Simulation summary

MgHgS2 (P3m1), +2.25% uniaxial strain along [1-100] / HSE06 / mean lateral strain ε_lat -0.796 %
ZnPb3S2Se2 (R3m) / HISS / CBM effective mass 0.31 m_0
InGaAl2N4 (R-3m), -1% uniaxial strain along [0001] / PBEsol / ΔE vs. the undeformed cell 1.569 meV per atom / uniaxial stress σ (positive in tension) -5.031 GPa
Ag3SeF (R3) / r2SCAN+D3(BJ) / calculated band gap E_g 0.6 eV